Computed values

compound; symmetry; system; experiment; method; remark; IP [eV]
Ga1 In3 Se2 Te2 (100); C2; 4.1 Å thick film; -; hybrid DFT (HSE06); doubtful: the cells may differ in a second way, such as a distortion that only some of them made, so their differences needn't come from the stated change; 5.72
tetragonal LaOCl (100); -; 4.1 Å thick film; -; HSE06@PBE; -; 8.03
Bi3SbSe2Te4; Pm; sheet, 1 layer; -; DFT (LDA); doubtful; 5.46
Ga2 O3; -; (100)-oriented slab, approx. thickness 12 Å, Al instead of the outermost Ga; -; HSE06@PBE; -; 8.02
ordered In0.5Ga0.5Se; R3m; isolated sheet, 4-layer slab; -; PBE+D3; doubtful; 5.59
zinc blende InN (110); -; 5.4 Å thick film; -; hybrid DFT (HSE06); -; 5.81
ordered InP0.6Sb0.4 (100); Imm2; 6.5 Å thick film; -; DFT-PBEsol; -; 4.99
In2NP; R3m; (11-20) surface, 5.7 Å film; -; DFT-PBEsol; -; 5.02
ordered Hf0.5Zr0.5O2 (010); P21/c; 4.8 Å thick film; -; HSE06@PBE; -; 8.83
C1 Li1 (010); Immm; 7.2 Å thick film; -; PBE+D3(BJ); -; 6.16
ordered Ga0.5Al0.5N (010); Cm; 4.8 Å thick film; -; PBE0@PBE; -; 6.72
Ca1 Mg2 Sb2 (0001); P-3m1; 7.5 Å thick film; -; HSE06@PBE; -; 4.31
Al4 Ga1 P3 Sb2 (11-20); R3m; 8.1 Å thick film; -; DFT-PBE; -; 5.18
monoclinic InGaO3; C2/m; (100) surface, 12.7 Å film; -; TPSS; -; 6.69
As4 Ga1 In4 P1 (100); I-4m2; 8.4 Å thick film; -; revTPSS; -; 4.94
rutile-type SiO2 (110); -; 14.8 Å thick film; SiO2 (amorphous): ionisation energy 9.4 eV; HSE06@PBE; -; 9.26
B3 AlP (110); -; 17.4 Å thick film; -; DFT-PBEsol; -; 5.72
Al1 Cl3; C2/m; isolated sheet, 1-layer; -; r2SCAN+D4; -; 8.29
Bi1 Sb1 Sn1 Te4; R3m; isolated sheet, 2-layer slab; -; DFT (LDA); doubtful; 4.93
YSc4N5; I4/m; (110) surface, 10.2 Å film; -; LAK; -; 4.16
Bi2 Se2 Te1; C2/m; isolated sheet, 1-layer; -; hybrid DFT (HSE06); -; 5.93
Hf1 O4 Si1 (010); Cmmm; 9.8 Å thick film; -; DFT (LDA); -; 7.09
demicheleite-(I) (BiSI); Pnma; (010) facet, 6.3 Å thick film; "BiSI (Pnma): ionisation energy 6.1 eV (approximate; BiOI contamination observed on sample surface)"; DFT (r2SCAN); -; 5.80
Pb1 Sn1 Te2 (11-20); R-3m; 9.0 Å thick film; -; WC; -; 4.48